Formula; Symmetry; Case; Theory; Calculated bowing parameter b of the energy gap [eV]
AgIn(Te1−xSex)2 (x = 0.9); I-42d; random solid solution; HSE06; 0.40